| compound | symmetry | case | method | result |
|---|---|---|---|---|
| SnGeO2 | P4/nmm | biaxial ε_∥ = +1.5%, (001) plane | rVV10 | lattice constant a 3.833 Å; lattice constant c 9.328 Å; density 5.412 g/cm³; mean distance to the nearest neighbour 2.202 Å; shortest distance from Sn to its first shell of neighbours 2.255 Å; longest distance from Sn to its first shell of neighbours 2.255 Å |
| Sc3AlN4 | P21/m | biaxial ε_∥ = -3.6%, (001) plane | r²SCAN | lattice constant a 5.207 Å; lattice constant b 3.001 Å; lattice constant c 10.45 Å; density 4.489 g/cm³; mean distance to the nearest neighbour 2.127 Å; shortest distance from Al to its first shell of neighbours 2.054 Å |